[DFT-r2SCAN] amorphous Ru₅₀Ta₅₀ with one Ru atom replaced by Pd, average over sites (remark: this method missed its lab check; a learned potential made the glass; only 2 sites gave a value; sites were chosen for an easy hop of the host's atom): ΔQ relative to Ru self-diffusion (ΔE_m − E_b, vacancy mechanism, E_b > 0 for attraction) = -0.27 eV
[DFT-r2SCAN] amorphous Ru₅₀Zr₅₀ with one Ru atom replaced by W, average over sites (remark: this method missed its lab check; a learned potential made the glass; some hops differ from the host atom's; sites were chosen for an easy hop of the host's atom): ΔQ relative to Ru self-diffusion (ΔE_m − E_b, vacancy mechanism, E_b > 0 for attraction) = 0.70 eV